triclinic AgInSnTeSe₃ (space group P1, triclinic) by optB88-vdW (remark: doubtful: it includes the strain energy of another functional's geometry) -> energy of mixing from AgInSnTe4 and AgInSnSe4 in the I-4 structure 4.023 meV/atom
triclinic AgInSnTe₂Se₂ (space group P1, triclinic) by optB88-vdW (remark: doubtful: it includes the strain energy of another functional's geometry) -> energy of mixing from AgInSnTe4 and AgInSnSe4 in the I-4 structure 4.958 meV/atom